First-principles data

According to r²SCAN, the (100) surface of Bi6MgO8(SO4)2 (C2) (ending in O over O) has an offset of the empty surface band minimum below the bulk CBM of 0.60 eV and a directionally averaged tensile surface stress of 1.0 N/m.
At the r²SCAN level, the (10-1) Mg5CdO6 surface (C2/m) (O-terminated, with Mg5CdO4 beneath) shows an offset of the empty surface band minimum below the bulk CBM of 0.59 eV and a directionally averaged tensile surface stress of 3.5 N/m.
At the r²SCAN level, the (110) surface of ZnB4O7 (Cmcm) (ending in BO over 3 O) shows an offset of the empty surface band minimum below the bulk CBM of 1.23 eV and a directionally averaged tensile surface stress of 1.2 N/m.
At the r²SCAN level, the (210) rock-salt magnesium oxide surface (MgO-terminated, with MgO beneath) shows an offset of the empty surface band minimum below the bulk CBM of 1.70 eV and a directionally averaged tensile surface stress of 1.5 N/m.
At the r²SCAN+U level, the (0001) Na14Mn2O9 surface (P-3) (terminated by 3 Na, with 3 O beneath) shows an offset of the empty surface band minimum below the bulk CBM of 0.18 eV and a directionally averaged tensile surface stress of 1.3 N/m.
According to r²SCAN, the (101) BeZnSn2As4 surface (I-42m) (terminated by a half-occupied layer of Zn, with As beneath) has an offset of the empty surface band minimum below the bulk CBM of 0.12 eV and a directionally averaged tensile surface stress of 1.5 N/m.
According to r²SCAN, the (01-12) surface of Ca4PdO6 (R-3c) (ending in half a plane of Ca over O) has an offset of the empty surface band minimum below the bulk CBM of 0.31 eV and a directionally averaged tensile surface stress of 1.6 N/m.
At the r²SCAN+U level, the (110) Zn2MnTa2O8 surface (C2/c) (terminated by Zn (out of ZnO), with O, O (out of ZnO) and Mn beneath) shows an offset of the empty surface band minimum below the bulk CBM of 0.70 eV and a directionally averaged tensile surface stress of 0.6 N/m.
At the r²SCAN+rVV10 level, the (100) surface of Ba3SiO (Pnma) (ending in 2 Ba over Si) (remark: The ionisation energy lies outside the usual range, so it may be wrong) shows an offset of the empty surface band minimum below the bulk CBM of 0.21 eV and a directionally averaged tensile surface stress of 0.7 N/m.
According to r²SCAN, the (101) PbZr3O7 surface (P21/m) (O-terminated, with PbZr beneath) has an offset of the empty surface band minimum below the bulk CBM of 0.37 eV and a directionally averaged tensile surface stress of 2.0 N/m.
At the r²SCAN+U level, the (01-12) surface of CoPtF6 (R-3) (ending in F over 2 F) shows an offset of the empty surface band minimum below the bulk CBM of 0.18 eV and a directionally averaged tensile surface stress of 0.5 N/m.
According to r²SCAN, the (10-14) Ba2Re6S11 surface (R-3c) (S-terminated, with S, Re and S beneath) has an offset of the empty surface band minimum below the bulk CBM of 0.61 eV and a directionally averaged tensile surface stress of 0.6 N/m.
According to r²SCAN, the (101) surface of Ca2Ge (dicalcium germanide) (Pnma) (CaGe-terminated, with Ca beneath) has an offset of the empty surface band minimum below the bulk CBM of 0.18 eV and a directionally averaged tensile surface stress of 0.0 N/m.
At the r²SCAN level, the (100) surface of CuNbF6 (Fm-3m) (ending in F over CuNbF4) shows an offset of the empty surface band minimum below the bulk CBM of 0.12 eV and a directionally averaged tensile surface stress of 1.1 N/m.
According to r²SCAN, the (001) orthorhombic perovskite yttrium indium oxide surface (O-terminated, with 2 O and Y beneath) has an offset of the empty surface band minimum below the bulk CBM of 1.02 eV and a directionally averaged tensile surface stress of 4.6 N/m.
According to r²SCAN, the (100) surface of TlH2PO4 (thallium dihydrogen phosphate) (P21/c) (terminated by a half-occupied layer of H, with O beneath) has an offset of the empty surface band minimum below the bulk CBM of 0.29 eV and a directionally averaged tensile surface stress of 0.1 N/m.
At the r²SCAN level, the (010) Nd2NCl3 surface (Pbcn) (terminated by 0.5 Cl (out of NCl), with Nd, Cl, NCl0.5 (out of NCl) and Cl beneath) (remark: 4f levels left out) shows an offset of the empty surface band minimum below the bulk CBM of 0.26 eV and a directionally averaged tensile surface stress of 0.2 N/m.
According to r²SCAN, the (001) surface of chalcopyrite CdSiAs2 (I-42d) (ending in half a plane of As over CdSi) has an offset of the empty surface band minimum below the bulk CBM of 0.12 eV and a directionally averaged tensile surface stress of 1.2 N/m.
At the r²SCAN level, the (0001) surface of Y2O2(CN2) (yttrium oxycyanamide) (P63/mmc) (O-terminated, with Y beneath) shows an offset of the empty surface band minimum below the bulk CBM of 0.16 eV and a directionally averaged tensile surface stress of 4.6 N/m.
According to r²SCAN, the (103) AgCuAl2S4 surface (I-42m) (terminated by a half-occupied layer of Ag, with S beneath) has an offset of the empty surface band minimum below the bulk CBM of 0.20 eV and a directionally averaged tensile surface stress of 0.6 N/m.
According to r²SCAN, the (101) La2AgBiS5 surface (Pnma) (terminated by 2 S, with S beneath) has an offset of the empty surface band minimum below the bulk CBM of 0.18 eV and a directionally averaged tensile surface stress of 0.2 N/m.
According to r²SCAN+rVV10, the (10-1) surface of BaGa2As2 (P21/c) (ending in Ga over BaGaAs2) has an offset of the empty surface band minimum below the bulk CBM of 0.16 eV and a directionally averaged tensile surface stress of 0.1 N/m.
According to r²SCAN+U, the (10-1) Y2AlCrO6 surface (P21/c) (terminated by 2 O, with O beneath) has an offset of the empty surface band minimum below the bulk CBM of 1.24 eV and a directionally averaged tensile surface stress of 2.0 N/m.
At the r²SCAN level, the (001) CaCu2O3 surface (Pmmn) (Ca-terminated, with O beneath) (remark: The ionisation energy lies outside the usual range, so it may be wrong) shows an offset of the empty surface band minimum below the bulk CBM of 0.47 eV and a directionally averaged tensile surface stress of -0.2 N/m.